{"compound": "Ga1 Mn1 Sc1", "space_group": "P4/nmm, No. 129", "method": "SevenNet-l3i5 (machine-learned potential)", "volume [Å³/atom]": 16.9}
{"compound": "Hf1 Se6 Zr5", "space_group": "P-62m, No. 189", "method": "HSE06 hybrid DFT", "volume [Å³/atom]": 22.3}
{"compound": "In2 Pd1 Rh1", "space_group": "Fm-3m, No. 225", "method": "LDA (VWN)", "remark": "doubtful: it includes the strain energy of another functional's geometry", "energy relative to the P4/mmm (form 1) structure [meV/atom]": 4.59}
{"compound": "ordered Mg1.5Zn0.5Au", "space_group": "Cmmm, No. 65", "method": "DFT (PBEsol)", "remark": "doubtful: the k-mesh, or the interpolation on it, may be too coarse", "density of states within about 0.2 eV of the Fermi level [states/eV per atom]": 0.267}
{"compound": "Cr4 Se8 Sr1", "space_group": "R-3m, No. 166", "system": "no spin", "method": "r2SCAN meta-GGA", "lattice constant a [Å]": 6.741, "lattice constant c [Å]": 23.04, "density [g/cm³]": 5.095, "mean distance to the nearest neighbour [Å]": 2.486}
{"compound": "silver bifluoride (AgHF2)", "space_group": "P6_3/mmc, No. 194", "method": "MS1", "remark": "doubtful", "hole mass (harmonic mean over directions) [m_e]": 5.726}
{"compound": "Fe2 In1 O6 Ta1", "space_group": "R3, No. 146", "method": "r2SCAN-L", "net magnetic moment [μB/atom]": 0.03}
{"compound": "Co1 Ir2 Pd1 Si2", "space_group": "P3m1, No. 156", "system": "-2% biaxial strain in the (0001) plane", "method": "HSEsol", "calculated band gap [eV]": 0.00}